Q: What does r2SCAN give for Sc₃HfTiN₅ (space group R3m, no. 160)?
A: The shear modulus μ is 183 GPa and the Young's modulus of elasticity is 437 GPa.

Task: estimate the r2SCAN+rVV10 result for (BF₃)(PF₃) (space group P1, no. 1).
Answer: shear modulus μ 4 GPa and Young's modulus of elasticity 11 GPa

Task: estimate the r2SCAN result for ThAgPO (space group P4/nmm).
Answer: shear modulus μ 66 GPa and Young's modulus of elasticity 168 GPa

Task: estimate the r2SCAN+rVV10 result for In₂SiTe (space group I-42d, no. 122).
Answer: shear modulus μ 22 GPa and Young's modulus of elasticity 58 GPa